## YAuPd4 in F-43m
r2SCAN results
lowest zone-centre optic mode frequency (negative when imaginary): 54.71 1/cm

## rhombohedral AlW6Ta in R-3m
HSE06 results
lowest zone-centre optic mode frequency (negative when imaginary): 113.6 1/cm

## tetragonal HgNi6Mn in P4/mmm
SevenNet-l3i5 (machine-learned potential) results
lowest zone-centre optic mode frequency (negative when imaginary): 93.25 1/cm

## trigonal Al2Cu6Ni3Ir in P3m1
PET-OMat-S (machine-learned potential) results
lowest zone-centre optic mode frequency (negative when imaginary): 54.86 1/cm

## distorted-rutile NbO2 in I4_1/a, (001) plane strained biaxially by +0.5%
r2SCAN results
lowest zone-centre optic mode frequency (negative when imaginary): 73.28 1/cm

## Li3GaN2 in Ia-3
r2SCAN results
lowest zone-centre optic mode frequency (negative when imaginary): 149.4 1/cm
orientationally averaged electronic relative permittivity ε_r,∞: 4.747
long-wavelength refractive index n_∞ averaged over polarisation directions: 2.179
double refraction (n_e − n_o): 0.000

## Pb4MnSe4Te in I-4
PBEsol results
lowest zone-centre optic mode frequency (negative when imaginary): 24.44 1/cm

## CdMoIr2 in P4/mmm
PET-MAD-S 1.6 (machine-learned potential) results
lowest zone-centre optic mode frequency (negative when imaginary): 103.1 1/cm

## tetragonal SnAu5Mg in P4/mmm
PBEsol results
lowest zone-centre optic mode frequency (negative when imaginary): 50.55 1/cm

## Hf2Rh2Zn in Immm
SevenNet-l3i5 (machine-learned potential) results
lowest zone-centre optic mode frequency (negative when imaginary): 67.15 1/cm

## tetragonal Ni4Co in I4/m
r2SCAN results
lowest zone-centre optic mode frequency (negative when imaginary): 201.8 1/cm

## Ti2Pt3 in Immm
PET-MAD-S 1.6 (machine-learned potential) results
lowest zone-centre optic mode frequency (negative when imaginary): 68.42 1/cm